Formula; Case; Theory; Remark; Equivalent sphere diameter below which it is more stable than the wurtzite (P63mc) phase (at that phase's density) [nm]
a Wulff-shaped particle of rock salt (Fm-3m) GaN; with water at a chemical potential of -1.5 eV from a free molecule's energy at 0 K, from bulk and surface energies alone; PBEsol on r2SCAN+rVV10 geometries; "the same calculation in r2SCAN+rVV10 missed its lab check; rough under about 2 nm"; 1.1